| formula | case | method | remark | conduction band minimum below the vacuum level [eV] |
|---|---|---|---|---|
| calcium dichloride | freestanding sheet, +1.5% in-plane uniaxial strain perpendicular to the shortest lattice vector | PBEsol | - | 2.41 |
| Ca1 H2 O2 | freestanding sheet, under an in-plane biaxial strain of +1.5% | PBE | - | 1.24 |
| Pd1 Pt1 S4 | freestanding sheet, under an in-plane biaxial strain of +1.5% | PBE | - | 5.19 |
| Cd1 P1 Se3 | freestanding sheet, under an in-plane biaxial strain of +1% | PBEsol | - | 4.34 |
| Br1 In2 P1 | freestanding sheet, under an in-plane biaxial strain of +1.2% | HSE06@PBE | - | 5.30 |
| NiSnO2Cl2 | sheet, -0.75% uniaxial strain along a shortest lattice vector | HSEsol | doubtful | 3.97 |
| HfW2S3Se3 | sheet, +1.5% biaxial strain in its plane | PBEsol | doubtful | 5.43 |
| chromium silicon tritelluride | freestanding sheet | PBE | - | 4.45 |
| germanium monoselenide | freestanding sheet, under an in-plane biaxial strain of -1.5% | RPBE | - | 3.11 |
| I1 P1 Zr1 | freestanding sheet | PBEsol | doubtful | 4.80 |
| Bi2 Te4 Zn1 | freestanding sheet, under an in-plane biaxial strain of +1.2% | PBE | - | 4.49 |
| Ga1 In2 S1 Se2 | freestanding sheet, uniaxial ε = -0.75% along the shortest lattice translation | HSE06@PBE | - | 4.05 |
| Bi2As2SeTe2S3 | sheet | PBE | doubtful | 4.96 |
| Br4 Cd1 Hg1 | freestanding sheet | LDA | - | 4.80 |
| lead dibromide | freestanding sheet | HSE06@PBE | - | 4.07 |
| indium(II) telluride | freestanding sheet, using the InSe cell parameters | HSE06@PBE | - | 3.38 |
| GaS | sheet | HSE06 | - | 3.44 |
| bismuth(III) telluride | freestanding sheet | HSE06@PBE | - | 4.34 |
| Al2 Ga1 In1 Se3 Te1 | freestanding sheet, under an in-plane biaxial strain of -2% | PBE | doubtful | 3.88 |
| Mo1 S3 Se3 W2 | freestanding sheet | PBEsol | doubtful | 3.62 |
| Al1 Cd1 In1 Se4 | freestanding sheet, using the CdInAlS<sub>4</sub> cell parameters | HSE06@PBE | doubtful | 3.76 |
| Bi1 Sb1 Te3 | freestanding sheet, under an in-plane biaxial strain of +3.2% | PBEsol+D3(BJ) | - | 4.64 |
| antimony(III) sulfide | freestanding sheet | HSE06@PBE | - | 4.02 |
| vanadium(IV) selenide | freestanding sheet, under an in-plane biaxial strain of +1% | PBE | - | 5.31 |
| HfZrS2Se2 | sheet, +1.5% biaxial strain in its plane | PBEsol | - | 5.21 |
| SnSSe | sheet | PBE+D3 | doubtful | 5.17 |
| GeSb2Te4 | sheet | PBE | doubtful | 4.25 |
| Bi2InSbSe6 | sheet | PBE0@PBE | doubtful | 4.50 |
| SnSe2 | sheet, +2.4% uniaxial strain in its plane, at right angles to a shortest lattice vector | WC | - | 5.35 |
| Bi2S3 | sheet | PBEsol | - | 5.36 |
| Ca1 H4 O4 Zn1 | freestanding sheet | WC | - | 1.44 |
| Mo2 S3 Se1 | freestanding sheet, under an in-plane biaxial strain of -0.8% | r2SCAN | doubtful | 3.75 |